Computed values

a learned potential, Reuss's bound at 300 K, on a structure that the potential relaxed and DFT didn't predicts that Sc$_5$SiS$_4$ (#87) has a MLFF Reuss bound on the bulk modulus at T = 300 K of 96.1 GPa.

DFT (r2SCAN) predicts that zirconium niobium carbide (Zr$_4$NbC$_5$) (#166) has a ρ$_{calc}$ of 6.79 g/cm³, a decomposition energy ΔE$_d$ (compound minus competing phases) of 9 meV/atom, a cohesion energy of 7.66 eV per atom and a total density of states (TDOS) at E$_F$ of 0.24 per eV per atom.

DFT (r2SCAN) predicts that ZrTi3N4 (Pm-3m) has a r2SCAN resistivity of a square wire of width 8 nm at 300 K, including any spin-orbit correction of 27.5 μΩ·cm, an electron mean free time in the Drude model at 300 K of 3.8 fs, an electrical resistivity due to phonon scattering at 77 K in the Ziman approximation, using r2SCAN with any correction for spin-orbit interaction of 2.31 μΩ·cm, a plasma energy ħω_p (r2SCAN) of 7.57 eV, a phonon-limited TCR at 300 K (r2SCAN, including any SOC correction) of 0.409 % per K and a r2SCAN electrical resistivity anisotropy ratio (max/min, including any SOC correction) of 1.00.

DFT (r2SCAN) predicts that a (110) slab of uranium ruthenium carbide (U$_2$RuC$_2$) (#139) has a workfunction of 2.76 eV.